Calculated properties

Compound, Symmetry, Functional, Remark, Bulk over shear modulus, Longitudinal sound speed [km/s], Transverse sound speed [km/s], Mean sound speed [km/s], Debye temperature [K], Minimum lattice thermal conductivity [W/(m K)]
La3Ir2Pt2Si4, Immm, r²SCAN, "metallic, and in good metals electrons carry most of the heat", 2.31, 4.72, 2.47, 2.76, 304, 0.73
YMgGe, "Pnma, No. 62", r²SCAN, "metallic, and in good metals electrons carry most of the heat", 1.39, 5.45, 3.30, 3.65, 387, 0.85
BiSc2WO8, "Cmmm, No. 65", r²SCAN, "metallic, and in good metals electrons carry most of the heat", 2.14, 6.49, 3.48, 3.89, 499, 1.4
BaTi11O20, "P-1, No. 2", r2SCAN+U, -, 1.95, 7.64, 4.21, 4.70, 623, 1.8
Ba3Ca12Mg, "P4/mmm, No. 123", r²SCAN, "metallic, and in good metals electrons carry most of the heat", 2.42, 3.32, 1.72, 1.92, 160, 0.30
NH4Li(H2PO4)2, "P21/c, No. 14", r2SCAN+rVV10, -, 2.21, 5.27, 2.80, 3.13, 451, 1.4
Ca2YNbO6, P21/c, r²SCAN, -, 1.86, 7.54, 4.22, 4.70, 594, 1.6
La3Te2S, "C2/m, No. 12", r2SCAN+rVV10, "metallic, and in good metals electrons carry most of the heat", 2.12, 4.12, 2.22, 2.48, 235, 0.48
AsP3, Cm, r2SCAN+rVV10, -, 1.21, 4.69, 2.94, 3.24, 341, 0.74
Co2NbSn, "Fm-3m, No. 225", r²SCAN, "metallic, and in good metals electrons carry most of the heat", 2.19, 5.67, 3.02, 3.38, 411, 1.1
Y6Si2PTe3, "C2/m, No. 12", r2SCAN+rVV10, "metallic, and in good metals electrons carry most of the heat", 1.51, 5.07, 3.01, 3.33, 332, 0.69
BaPd12Si6, R-3m, r²SCAN, "metallic, and in good metals electrons carry most of the heat", 2.87, 4.52, 2.20, 2.48, 290, 0.77
Mn2Rh4GaAl, P4/mmm, r²SCAN, "metallic, and in good metals electrons carry most of the heat", 2.23, 5.81, 3.08, 3.44, 429, 1.2
ordered ScTe0.25Se0.75, "Pmmm, No. 47", r²SCAN, "metallic, and in good metals electrons carry most of the heat", 1.96, 5.10, 2.81, 3.13, 334, 0.77
Co2VIn, "P4/mmm, No. 123", r²SCAN, "metallic, and in good metals electrons carry most of the heat", 1.81, 5.65, 3.18, 3.54, 442, 1.2
BaGe(AsO4)2, "C2/m, No. 12", r²SCAN, -, 1.50, 5.21, 3.09, 3.43, 423, 1.1